{"compound": "reaction Ir(C2H4)* → Ir* + C2H4* on Ir(111) precovered with 3.9 CO per nm²", "system": "A = 1.03 nm²", "method": "harmonic transition-state theory on r2SCAN+rVV10//rev-vdW-DF2", "remark": "the same calculation in rev-vdW-DF2 missed its lab check on clean surfaces' barriers; DFT didn't follow the whole path", "log10 of the forward rate constant in s⁻¹ (200 °C)": -2.7, "log10 of the forward rate constant in s⁻¹ (300 °C)": -0.1, "log10 of the forward rate constant in s⁻¹ (400 °C)": 1.7, "log10 of the backward rate constant in s⁻¹ (300 °C, per site at unit coverages)": 10.3}
{"compound": "dissociation step *CH2CH → *CH2 + *CH on the Al-terminated (001) facet of theta-phase CuAl2", "method": "harmonic transition-state theory on optB88-vdW//rev-vdW-DF2", "remark": "the same calculation in rev-vdW-DF2 missed its lab check on barriers", "log10 of the forward rate constant in s⁻¹ (200 °C)": -2.5, "log10 of the forward rate constant in s⁻¹ (300 °C)": 0.3, "log10 of the forward rate constant in s⁻¹ (400 °C)": 2.3, "log10 of the backward rate constant in s⁻¹ (300 °C, per site at unit coverages)": -4.0}
{"compound": "reaction Mo(CH3NCH2)(N(CH3)2)3* → Mo(N(CH3)2)3* + CH3NCH2* on Mo(110)", "method": "harmonic transition-state theory on rev-vdW-DF2", "remark": "this method missed its lab check on barriers", "log10 of the forward rate constant in s⁻¹ (200 °C)": 8.8, "log10 of the forward rate constant in s⁻¹ (300 °C)": 9.7, "log10 of the forward rate constant in s⁻¹ (400 °C)": 10.3, "log10 of the backward rate constant in s⁻¹ (300 °C, per site at unit coverages)": -1.0}
{"compound": "reaction CH3C(C)OH* + O* → CH3C(C)O* + OH* on the Ru(0001) surface", "method": "harmonic transition-state theory on r2SCAN+rVV10//rev-vdW-DF2", "remark": "the same calculation in rev-vdW-DF2 missed its lab check on barriers; no saddle was found on the path", "log10 of the forward rate constant in s⁻¹ (200 °C, per site at unit coverages)": 8.0, "log10 of the forward rate constant in s⁻¹ (300 °C, per site at unit coverages)": 9.0, "log10 of the forward rate constant in s⁻¹ (400 °C, per site at unit coverages)": 9.8}
{"compound": "MoOBr3_ads → MoOBr2_ads + Br_ads on silicon-terminated tetragonal MoSi2(112)", "method": "harmonic transition-state theory on rev-vdW-DF2", "remark": "this method missed its lab check on barriers", "log10 of the forward rate constant in s⁻¹ (200 °C)": 9.5, "log10 of the forward rate constant in s⁻¹ (300 °C)": 10.0, "log10 of the forward rate constant in s⁻¹ (400 °C)": 10.3, "log10 of the backward rate constant in s⁻¹ (300 °C, per site at unit coverages)": 5.0}
{"compound": "the reaction CCHCHCHC* → CCHCHCC* + H* on Al/Ir-terminated IrAl(110)", "method": "harmonic transition-state theory on optB88-vdW//rev-vdW-DF2", "remark": "the same calculation in rev-vdW-DF2 missed its lab check on barriers", "log10 of the forward rate constant in s⁻¹ (200 °C)": -6.6, "log10 of the forward rate constant in s⁻¹ (300 °C)": -3.2, "log10 of the forward rate constant in s⁻¹ (400 °C)": -0.7, "log10 of the backward rate constant in s⁻¹ (300 °C, per site at unit coverages)": 1.0}
{"compound": "AlCl2* → AlCl* + Cl* on the Al-terminated Al3Ta(110) surface", "method": "harmonic transition-state theory on optB88-vdW//rev-vdW-DF2", "remark": "the same calculation in rev-vdW-DF2 missed its lab check on barriers", "log10 of the forward rate constant in s⁻¹ (200 °C)": 7.4, "log10 of the forward rate constant in s⁻¹ (300 °C)": 8.3, "log10 of the forward rate constant in s⁻¹ (400 °C)": 8.9, "log10 of the backward rate constant in s⁻¹ (300 °C, per site at unit coverages)": 12.6}
{"compound": "reaction Rh(acac)(CO)* → Rh(CO)* + acac* on Si-terminated MnP-type RhSi(011) (axes b < a < c)", "system": "acac: acetylacetonate", "method": "harmonic transition-state theory on optB88-vdW//rev-vdW-DF2", "remark": "the same calculation in rev-vdW-DF2 missed its lab check on barriers", "log10 of the forward rate constant in s⁻¹ (200 °C)": 2.6, "log10 of the forward rate constant in s⁻¹ (300 °C)": 4.4, "log10 of the forward rate constant in s⁻¹ (400 °C)": 5.6, "log10 of the backward rate constant in s⁻¹ (300 °C, per site at unit coverages)": 6.4}
{"compound": "CH2OH(ads) → HCHO(ads) + H(ads) on NiSi(010) (Ni/Si termination, b < a < c)", "method": "harmonic transition-state theory on optB88-vdW//rev-vdW-DF2", "remark": "the same calculation in rev-vdW-DF2 missed its lab check on barriers", "log10 of the forward rate constant in s⁻¹ (200 °C)": 11.0, "log10 of the forward rate constant in s⁻¹ (300 °C)": 11.4, "log10 of the forward rate constant in s⁻¹ (400 °C)": 11.6, "log10 of the backward rate constant in s⁻¹ (300 °C, per site at unit coverages)": 2.5}
{"compound": "the reaction Si2H6* → SiH3SiH2* + H* on Co/Si-terminated CoSi(100)", "method": "harmonic transition-state theory on r2SCAN+rVV10//rev-vdW-DF2", "remark": "the same calculation in rev-vdW-DF2 missed its lab check on barriers; the barrier may be too low, as DFT didn't follow the whole path; it probably has a faster way to split; the slab's lower magnetic state isn't used", "log10 of the forward rate constant in s⁻¹ (200 °C)": 11.2, "log10 of the forward rate constant in s⁻¹ (300 °C)": 11.5, "log10 of the forward rate constant in s⁻¹ (400 °C)": 11.8, "log10 of the backward rate constant in s⁻¹ (300 °C, per site at unit coverages)": 7.3, "log10 of the reaction probability per collision from the gas (300 °C)": 0.0}
{"compound": "*CH3N(CH2)CH2 → *CH3N(CH)CH2 + *H on the Al/Rh-terminated RhAl(110) facet", "method": "harmonic transition-state theory on rev-vdW-DF2", "remark": "this method missed its lab check on barriers", "log10 of the forward rate constant in s⁻¹ (200 °C)": 5.2, "log10 of the forward rate constant in s⁻¹ (300 °C)": 6.6, "log10 of the forward rate constant in s⁻¹ (400 °C)": 7.5, "log10 of the backward rate constant in s⁻¹ (300 °C, per site at unit coverages)": 5.0}
{"compound": "reaction SiH2SiH2* → 2 SiH2* on Si-terminated C49-TiSi2(021) (axes a < c < b)", "method": "harmonic transition-state theory on r2SCAN+rVV10//rev-vdW-DF2", "remark": "the same calculation in rev-vdW-DF2 missed its lab check on barriers; the saddle has no imaginary mode on a rigid slab; an earlier saddle may be higher", "log10 of the forward rate constant in s⁻¹ (200 °C)": 4.1, "log10 of the forward rate constant in s⁻¹ (300 °C)": 5.7, "log10 of the forward rate constant in s⁻¹ (400 °C)": 6.8, "log10 of the backward rate constant in s⁻¹ (300 °C, per site at unit coverages)": 8.4}
{"compound": "splitting of surface-bound BC into surface-bound B and C atoms on (10-12)-oriented, Si-terminated NbSi2", "method": "harmonic transition-state theory on rev-vdW-DF2", "remark": "this method missed its lab check on barriers; the saddle has no imaginary mode on a rigid slab; the surface itself rearranges; the barrier may be too low, as DFT didn't follow the whole path", "log10 of the forward rate constant in s⁻¹ (200 °C)": -0.9, "log10 of the forward rate constant in s⁻¹ (300 °C)": 1.6, "log10 of the forward rate constant in s⁻¹ (400 °C)": 3.3, "log10 of the backward rate constant in s⁻¹ (300 °C, per site at unit coverages)": 5.0}
{"compound": "*CH3OH → *CH2OH + *H on Rh(111) predosed with chlorine to 7.0 atoms nm⁻²", "system": "A = 1.01 nm²", "method": "harmonic transition-state theory on rev-vdW-DF2", "remark": "this method missed its lab check on clean surfaces' barriers", "log10 of the forward rate constant in s⁻¹ (200 °C)": 3.8, "log10 of the forward rate constant in s⁻¹ (300 °C)": 5.3, "log10 of the forward rate constant in s⁻¹ (400 °C)": 6.4, "log10 of the backward rate constant in s⁻¹ (300 °C, per site at unit coverages)": 9.1, "log10 of the reaction probability per collision from the gas (300 °C, if the layer doesn't block it)": -8.3}
{"compound": "the reaction MoN(CO)* → MoN* + CO* on Mo/N-terminated β-Mo2N(001)", "method": "harmonic transition-state theory on optB88-vdW//rev-vdW-DF2", "remark": "the same calculation in rev-vdW-DF2 missed its lab check on barriers; the saddle is mainly another motion than the bond's breaking", "log10 of the forward rate constant in s⁻¹ (200 °C)": 10.4, "log10 of the forward rate constant in s⁻¹ (300 °C)": 10.9, "log10 of the forward rate constant in s⁻¹ (400 °C)": 11.2, "log10 of the backward rate constant in s⁻¹ (300 °C, per site at unit coverages)": 11.2}
{"compound": "dissociation of adsorbed Ta(CH3OH)(CH3O)N to adsorbed Ta(CH3O)N and CH3OH on N-terminated ε-TaN(10-11)", "method": "harmonic transition-state theory on rev-vdW-DF2", "remark": "this method missed its lab check on barriers; the barrier may be far too high, as the path may not begin at the reactant's lowest pose", "log10 of the forward rate constant in s⁻¹ (200 °C)": 7.3, "log10 of the forward rate constant in s⁻¹ (300 °C)": 8.6, "log10 of the forward rate constant in s⁻¹ (400 °C)": 9.5, "log10 of the backward rate constant in s⁻¹ (300 °C, per site at unit coverages)": 6.0}
{"compound": "decomposition of adsorbed SiH2CH3 to adsorbed CH3 and adsorbed SiH2 on Co/Si-terminated CoSi2(110)", "method": "harmonic transition-state theory on r2SCAN+rVV10//rev-vdW-DF2", "remark": "the same calculation in rev-vdW-DF2 missed its lab check on barriers", "log10 of the forward rate constant in s⁻¹ (200 °C)": 0.5, "log10 of the forward rate constant in s⁻¹ (300 °C)": 2.6, "log10 of the forward rate constant in s⁻¹ (400 °C)": 4.1, "log10 of the backward rate constant in s⁻¹ (300 °C, per site at unit coverages)": 4.7}